First-principles data

V_O + F near the interface of a-HfO₂ on a-Al₂O₃, 0.1 Å into the a-Al₂O₃ from interface 1 | r²SCAN (remark: one site in one model; shallow levels aren't counted) | most stable charge state over the full E_F range of the a-HfO₂ bandgap: 1 e
an O vacancy with added 2 F near the interface of amorphous HfO2 on amorphous SiO2, 0.3 Å into the amorphous HfO2 from interface 1 | HISS (remark: one site in one model; shallow levels aren't counted) | most stable charge state over the full E_F range of the a-HfO₂ bandgap: 0.00 e